Computed values

Q: What does DFT (r2SCAN) give for Li8SrPb3Ge4S16 (I-4m2)?
A: The cell volume per atom is 21.0 Å3/atom.

Q: What does r²SCAN+rVV10 give for Mg3Zn11O14 (R3)?
A: The E_form is -1.90 eV/atom.